Calculated properties

With DFT-r2SCAN, we obtain for LaScAgAl (F$\bar{4}$3m, No. 216) a volume-normalized absorption cross section of a small nanosphere in water (400–700 nm) of 16 μm²/μm³ and a volume-normalized absorption cross section of a small nanosphere in water (700–1350 nm) of 6.4 μm²/μm³. Calculations on RbAuPSe2S (C2/m) with r2SCAN+rVV10 yield a ΔH$_{f}$ of -0.6 eV/atom. Calculations on Zr3Pd12In (P4/mmm) with DFT-r2SCAN yield a modulus of rigidity of 81.2 GPa, a Young's modulus E of 211 GPa, a Poisson ratio (ν) of 0.30, a density of 10.8 g/cm³, an inverse volume compressibility of 178 GPa and a Ranganathan–Ostoja-Starzewski anisotropy index of 0.25. Calculations on Rb$_{2}$TlPuO$_{6}$ (I4/mmm, No. 139) with DFT-HSE06 yield a calculated VBM–CBM gap of 2.9 eV. With r2SCAN+rVV10 shifted to the HSE06 gap, we obtain for Tl$_{2}$MgGeSe$_{4}$ (I$\bar{4}$2m, No. 121) a RI at 589 nm (polarization ⊥ c) of 3.37 and a RI at 589 nm (along c) of 3.25. With r2SCAN+U, we obtain for NaAc$_{2}$MnO$_{6}$ (P2$_{1}$/c, No. 14) a per-atom electron population of the occupied O(2p) states of 4.8 and an O 2p-band center vs. E$_{F}$ (occupied states) of -1.78 eV. Calculations on Sr$_{2}$ZnBiSb (Cmc2$_{1}$, No. 36) with r2SCAN shifted to the HSE06 gap+SOC yield an index of refraction along a at a wavelength of 589 nm of 4.08, a RI at 589 nm (along b) of 4.19 and a RI at 589 nm (along c) of 4.42. Calculations on Ra2Cu3O4Cl2 (I4/mmm) with DFT-r2SCAN yield a Fermi-level DOS including spin-orbit effects of 0.14 per eV per atom.